Crystal & Case & Method & Remark & Result \\
\hline
Si(111) capped by a monolayer of Cl, one on each topmost Si & etch step (*Si)3SiCl + Cl2(g) → (*Si)2SiCl2 + *SiCl (Cl2 breaking the Si-Si back bond), 1.15 nm² cell & r²SCAN+rVV10 & not checked against measurements & ΔE_ads before reaction (negative if bound) -0.17 eV \\
Si0.5Ge0.5(100)-(2×1), with one H on each dimer atom & etch step (*Ge)2(*SiH)GeH + HCl(g) → (*Ge)2GeHCl + *SiH2 (HCl breaking the Ge-Si dimer bond), 1.22 nm² cell & ωB97M-V//r²SCAN+rVV10 & not checked against measurements; one random arrangement of the alloy & ΔE_ads before reaction (negative if bound) -0.16 eV; energy of the product relative to the separated reactants -0.75 eV \\
amorphous SiO2 with 4.1 OH per nm² & reaction O-H* + SiMe3(NMe2) → O-SiMe3* + HNMe2 (first ligand exchange), 1.45 nm² cell & r²SCAN+rVV10 & not checked against measurements; one patch of a glass that a learned potential made & adsorption energy of the reactant before it reacts (negative values mean binding) -1.01 eV; ΔE_rxn from the separated reactants to the separated products -0.99 eV; best-site reaction energy including product desorption, from separated reactants to separated products (best of the sites found) -1.06 eV; reaction energy from separated reactants to adsorbed products, before desorption -1.50 eV; desorption energy of the gaseous product 0.51 eV \\
β-Si3N4(0001) with mixed NH2 (6.0 per nm²) and NH (6.0 per nm²) termination & reaction N-H* + Hf(NEt2)4 → N-Hf(NEt2)3* + HNEt2 (first ligand exchange), 1.50 nm² cell & RPBE//r²SCAN+rVV10 & not checked against measurements & adsorption energy of the reactant before it reacts (negative values mean binding) 0.78 eV; ΔE_rxn from the separated reactants to the separated products 0.70 eV; best-site reaction energy including product desorption, from separated reactants to separated products (best of the sites found) 1.05 eV; reaction energy from separated reactants to adsorbed products, before desorption 2.85 eV \\